DFT results

crystal; case; method; remark; quadrupole coupling C_Q of ²H [MHz]; field-gradient asymmetry η
non-crystalline InGaZnO4 formed by cooling at 270 kelvin per picosecond; "H atom (of a hydroxyl; nearest O at 0.972 and 2.50 Å; its O has In at 2.15 Å (which has 5 O), In at 2.19 Å (6 O)) at interstitial H (charge +1; as a hydroxyl; nearest metals Zn at 2.6 Å, In at 2.6 Å, In at 2.7 Å, Ga at 3.4 Å and Ga at 3.4 Å)"; HSE06 on r2SCAN geometries; "such values missed their lab check, which had only other elements; a learned potential made the glass"; 0.286; 0.02